Computed values

Task: estimate the r2SCAN result for substitutional Cd on the Zr site in monoclinic zirconium oxide (space group P21/c).
Answer: distance between Cd and its nearest neighbor O in the -1 charge state 2.15 angstrom and off-centre displacement of the Cd atom at charge -1 0.07 angstrom